crystal; case; method; remark; log₁₀ of the forward rate constant k_f (s⁻¹) at 200 °C; log₁₀ of the forward rate constant k_f (s⁻¹) at 300 °C; log₁₀ of the forward rate constant k_f (s⁻¹) at 400 °C; lg(k_rev/s⁻¹) at 300 °C, site-normalised, unit coverages
the reaction CH3C(CH)O* → CH3CCH* + O* on Mo(110); -; harmonic transition-state theory on RPBE//rev-vdW-DF2; -; 11.2; 11.5; 11.7; -8.3
the reaction IrF* → Ir* + F* on Ir(111) precovered with 7.8 O per nm²; 1.03 nm² cell; harmonic transition-state theory on rev-vdW-DF2; "this method missed its lab check on clean surfaces' barriers; the barrier may be too high, as the path starts above the reactants' lowest state"; 2.5; 4.2; 5.4; 6.0